## (Sc, Cl) co-doped rutile TiO2 with 1 Sc replacing Ti and 1 Cl replacing O in 16 formula units, most stable of the configurations tested, unstressed, monoclinic Cm
r2SCAN+rVV10 results
remark: not checked against measurements; the rutile cell can't hold a distortion that may lower it
theoretical energy gap: 2.32 eV

## ligand substitution [Co(C2H8N2)2(H2O)2]²⁺ + C2H8N2 ⇄ [Co(C2H8N2)3]²⁺ + 2 H2O in aqueous medium, ligand, in any protonation state: ethylenediamine
PBE0-D3(BJ)/SMD//B3LYP-D4 with 12 explicit outer waters results
remark: the same calculation in ωB97M-V/SMD missed its lab check; the method's mean absolute error on like measurements is 3.3 log units; a structure keeps a stray imaginary mode
binding constant expressed as log10 K at 25 °C: 4.7

## fluorinated monoclinic HfO2(-111), with 18.3 F per nm², ligand transfer F* + SnCl4 → Cl* + SnFCl3, which hands Cl to a top Hf atom (originally bonded to 5 F and 3 O), 1.31 nm² cell
r2SCAN+rVV10 results
remark: the starting site has a lower form; the surface is metastable, as it has a lower form
length of the newly formed Cl-Hf bond in the product: 2.35 Å

## bare Cu(110), ordered monolayer of the phosphonic acid C8H19O3P (R-PO(OH)2 → RPO3H* + ½ H2, R = octyl), 3.72 molecules per nm², 1 per cell
rev-vdW-DF2 results
remark: this kind of calculation missed its lab check
monolayer thickness (top atom of the uncoated surface to top atom of the molecules, excluding H): 9.5 Å

## protolytic elimination of CH4 from AlH(CH3)(NH2) + NH3 to form AlH(NH2)2 in the gas phase
CCSD(T)//ωB97X-D3(BJ) results
enthalpy change of the reaction at 298 K: -92.2 kJ/mol

## hydroxylated MgO(111) with 13.1 bridging OH groups per nm², band of the antisymmetric C-H stretch of CH3 bonded to N (3 modes per cell) at the reacting site after the step O-H* + Hf(NMe2)4 → O-Hf(NMe2)3* + HNMe2, simulation cell of 0.9 nm²
rev-vdW-DF2 results
remark: such values missed their lab check in r2SCAN+rVV10; the product may have lower forms
intensity-weighted harmonic frequency ΣI_iω_i/ΣI_i: 2970 1/cm

## chd(ads) → cyclo[CH2CHCHCHCHCH](ads) + H(ads) on Cl-precovered Ru(0001) (5.9 Cl per nm²), 1.02 nm² cell, chd: 1,3-cyclohexadiene
RPBE//rev-vdW-DF2 results
reverse activation barrier from the separately adsorbed products: 0.52 eV
ETS(covered) − ETS(clean), both relative to the gas phase: 1.91 eV

## gaseous ReBr3, name: rhenium tribromide
G0W0@ωB97X-D3(BJ)//ωB97X-D3(BJ) results
remark: not checked against measurements
vertical ionization energy from occupied level 1 (counted from the HOMO, degenerate levels as one): 8.6 eV
vertical ionization energy from occupied level 2 (counted from the HOMO, degenerate levels as one): 9.4 eV
vertical ionization energy from occupied level 3 (counted from the HOMO, degenerate levels as one): 9.7 eV
vertical ionization energy from occupied level 4 (counted from the HOMO, degenerate levels as one): 10.4 eV
vertical ionization energy from occupied level 5 (counted from the HOMO, degenerate levels as one): 10.8 eV
vertical ionization energy from occupied level 6 (counted from the HOMO, degenerate levels as one): 11.1 eV

## cubic diamond (carbon), substitutional N atom paired with a substitutional Sn atom, most favourable atomic arrangement for each defect charge
HSE06 results
relaxation volume in charge state +1 with the Fermi level at the valence band maximum: 15.9 Å3
defect relaxation volume in charge state +1 at EF = E_CBM: 16.8 Å3
dΔE_f/dε for (001) in-plane biaxial strain (positive in tension), q = +1, εF = 0 at the VBM: -823 meV/%
strain derivative of the defect formation energy for uniaxial stress along [110] (tensile strain positive), charge state +1, EF at the VBM, minimum over defect orientations: -422 meV/%
max ∂E_form/∂ε for [110] uniaxial stress, tension positive, maximum taken over orientations, charge state q = +1, εF = VBM: -393 meV/%

## Si0.5Ge0.5(100)-(2×1), with one H on each dimer atom, O atom (in C4H9O; bonded to C, and to Si of the surface) of reacted tBuOH (split into C4H9O (on Si) and H (on Ge)), coverage 0.82 per nm²
HSE06 ΔSCF on r2SCAN+rVV10 geometries results
remark: not checked against measurements; one random arrangement of the alloy; other products may be lower
core-level O 1s binding-energy shift (relative to O bonded to H and C in gaseous tBuOH): -2.20 eV

## near-interface Si dangling bond (back bonds to two Si, one O) with H added, Al2O3/SiO2 on Si(001), 0.6 Å beneath the top (001) surface of Si in contact with SiO2, interface 1
HSE06 results
remark: one site in one model; shallow levels aren't counted; a lower structure may be missing
stable charge state throughout the Si band gap: 0.00 e

## α-cristobalite SiO2(101) with 4.9 single silanols per nm², O atom (in C5H5FeO3; bonded to 2 O) of the adsorbed product of the step O-Fe(C5H5)* + O3 → O-Fe(C5H5O3)* (earlier: FeCp2 binds at O-H and loses Cp as CpH), coverage 0.61 per nm²
r2SCAN ΔSCF on r2SCAN+rVV10 geometries results
remark: its lab check passed, but had no case like this; the product may have lower forms
initial-state contribution to the O 1s core-level shift relative to the substrate peak: 2.74 eV

## indium zinc oxide (amorphous, 1 In per 3 Zn), O atom (bonded to 1 In and 3 Zn; to 1 In and 4 Zn without the defect; 3.06 Å from the defect) at an O vacancy holding two H (charge +2; as one H on metal and a hydroxyl; the missing O was bonded to 1 In and 3 Zn; nearest metals In at 1.9 Å, Zn at 2.2 Å, Zn at 2.2 Å, Zn at 2.3 Å and In at 3.3 Å)
r2SCAN results
remark: such values missed their lab check; a learned potential made the glass
electric quadrupole coupling constant C_Q of the O-17 nucleus: 2.94 MHz
quadrupolar asymmetry: 0.17

## hydroxylated α-Al2O3(0001), with 15.3 bridging OH per nm², band of the rock of CH2 bonded to two C (the higher in wavenumber of 2 such; one mode per cell) at the reacting site after the step Ru(chd)(CO)3 → Ru(chd)(CO)2* + CO (chd = 1,3-cyclohexadiene), 1.4 nm² cell
r2SCAN+rVV10 results
remark: not checked against measurements; the product may have lower forms
infrared intensity I⊥ (per cell, field perpendicular to the surface plane): 0.6 km/mol

## hydroxylated m-ZrO2(-111) with 2.3 terminal OH, 2.3 bridging OH and 2.3 H2O per nm², C atom (in C2H5Zn; bonded to 2 H, C and Zn) of the adsorbed product of the step O-H* + ZnEt2 → O-ZnEt* + C2H6, coverage 0.75 × 10¹⁴ cm⁻²
r2SCAN ΔSCF on r2SCAN+rVV10 geometries results
remark: its lab check passed, but had no case like this; the product may have lower forms
BE(C 1s) relative to E_vac of the surface prior to adsorption (single-line experimental calibration): 288.48 eV

## the reaction Rh(cod)(Cp)* + O* → Rh(Cp)* + cyclo[CH(O)CH2CH2CHCHCH2CH2CH]* on Rh(100), cod: 1,5-cyclooctadiene
optB88-vdW//rev-vdW-DF2 results
remark: the same calculation in rev-vdW-DF2 missed its lab check; the path may rise further; the barrier may be too low, as DFT didn't follow the whole path; only an estimate, as no saddle converged
ΔE‡ from the separately adsorbed reactants: 1.97 eV

## free-standing wurtzite (P6_3mc) AlN(10-10) slab with 6 cation layers, 3×2 cell, bare, 1 Ga_Al per 92 Å² cell, dopants in the second cation layer
one-shot HSE06 on r2SCAN+rVV10 orbitals and geometries results
remark: the same calculation in r2SCAN+rVV10 missed its lab check
Ga segregation energy relative to the film center, negative when favorable: -0.030 eV per Ga

## Ba-substituted polar orthorhombic Hf0.5Zr0.5O2 with Ba on 3.12% of cation sites and 1.56% of the O sites vacant to compensate it, film orientation (111), biaxial strain -1%, one Zr16Hf15BaO63 SQS, switching path: uniform, via Pbcm, oxygen through the cation planes
r2SCAN results
remark: the same calculation in r2SCAN+rVV10 missed its lab check; real films switch at far lower fields
intrinsic coercive field from max. dE/dP along the path, forward switching: 17.7 MV/cm
ideal coercive field from the steepest point of the switching energy profile, backward: 16.8 MV/cm

## RhSi (Pnma), Cd migration by the interstitial mechanism, axes b < a < c
RPBE on r2SCAN geometries results
remark: not checked against measurements
Em along [010]: 1.63 eV
activation energy for migration within the (100) plane: 1.78 eV
Em (3D): 1.78 eV
transition-state solution energy of Cd, highest saddle, vs. elemental bulk Cd: 5.58 eV

## the reactant complex of the gas-phase protolysis MoO2(OH)Cl + H2O → MoO2(OH)2 + HCl, singlet
r2SCAN-D4//ωB97X-D3(BJ) results
remark: not checked against measurements
enthalpy relative to the separated reactants at 298 K: -36.3 kJ/mol

## gas-phase dissociative ionization e⁻ + SeH(NHtBu) → SeH + NHtBu⁺ (rearranged) + 2 e⁻
PBE0-D3(BJ)//ωB97X-D3(BJ) results
remark: not checked against measurements
thermochemical threshold Eth(0 K): 7.14 eV

## bare aluminum (111) substrate, band of the rock of CH3 bonded to N (the 3rd highest in wavenumber of 3 such; one mode per cell) at the reacting site before the step SiMe3* → SiMe2* + Me* (earlier: SiMe3(NMe2) dissociates at its bond to NMe2), simulation cell of 1.1 nm²
PBEsol results
remark: not checked against measurements
infrared intensity I⊥ (per cell, field perpendicular to the surface plane): 0.0 km/mol

## isolated Hf adatom on clean β-Si3N4(0001)
HSE06+D3(BJ)//r2SCAN+rVV10 results
remark: the same calculation in r2SCAN+rVV10 missed its lab check on metal adatoms; the adatom is metastable, as it's lower once it enters or rearranges the surface; the surface is metastable, as it has a lower form
E_ads (vs. isolated atom, negative = bound): -8.417 eV

## the gas-phase protolysis SiH(N(CH3)2)3 + CH3OH → Si(N(CH3)2)3(OCH3) + H2
PW6B95-D3(BJ)//ωB97X-D3(BJ) results
enthalpy change of the reaction at 298 K: -113.5 kJ/mol